{"compound": "wurtzite AlN with Ca on 8.33% of the cation sites and Si on 8.33% of the cation sites", "system": "(0001) film at +1% biaxial strain, one quasi-random Al40Ca4Si4N48 cell, lowest unconstrained path found for polarization reversal in 48 formula units", "method": "GGA-PBEsol", "remark": "not checked against measurements", "ferroelectric switching barrier [meV per formula unit]": 73.5}
{"compound": "SiO2(101) (α-cristobalite, 4.9 single silanols/nm²)", "system": "band of the O-H stretch of hydrogen-bonded OH bonded to Si (the lower in wavenumber of 2 such; one mode per cell) at the reacting site after the step O-H* + Hf(OMe)4 → O-Hf(OMe)3* + MeOH, 1.6 nm² cell", "method": "r2SCAN+rVV10", "remark": "not checked against measurements; the product may have lower forms", "IR intensity per cell with the field normal to the surface [km/mol]": 150}
{"compound": "Fe on free-standing graphene with an O_4 divacancy (O substituting rim carbons)", "method": "HSE06+rVV10 on r2SCAN+rVV10 geometries", "remark": "not checked against measurements; a lower path may be missing; a trap on the path costs more to leave; assumes that the spin changes freely", "trans-sheet penetration energy barrier measured from the as-landed position [eV]": 1.61}
{"compound": "the reaction SiHCl3* → SiCl3* + H* on Si-terminated C54-TiSi2(111)", "method": "RPBE//rev-vdW-DF2", "remark": "an earlier saddle may be higher; only an estimate, as no saddle converged", "ETS − E(gas-phase reactant) [eV]": 0.45}